Computed values

Task: estimate the r2SCAN+SOC result for a neutral Nb-on-Ta antisite in TaNbMo6 in P4/mmm (32-atom cell).
Answer: electronic DOS in a window of about ±0.4 eV centered on the Fermi energy 0.495 states/eV per atom